Computed values

PET-OMAD-S (machine-learned potential) gives a neutral Ge-site vacancy (next to 2 Ge, 1 Ir and 5 Pt) in IrPt$_{3}$Ge$_{4}$ (Pm, monoclinic) (32-atom simulation cell, with respect to the elemental phases) a defect formation enthalpy ΔH$_{f}$ of 1.96 eV.
r²SCAN+SOC predicts that a neutral La-site vacancy (site 1 of 3) in SrLa$_{3}$Au$_{4}$ (P4/mmm, tetragonal) (32-atom simulation cell, with respect to the elemental phases) (remark: doubtful: it includes the strain energy of another functional's geometry) has a defect formation enthalpy ΔH$_{f}$ of 1.83 eV.
LDA predicts that the neutral N interstitial in NbWGeSi$_{3}$ (P4mm, tetragonal) (24-atom simulation cell, with respect to the elemental phases) (remark: doubtful: it includes the strain energy of another functional's geometry) has a defect formation enthalpy ΔH$_{f}$ of 1.68 eV.
GGA-PBEsol gives the neutral C interstitial in CoCu$_{2}$Al$_{3}$ (P3m1, trigonal) (54-atom simulation cell, with respect to the elemental phases) a defect formation enthalpy ΔH$_{f}$ of 0.96 eV.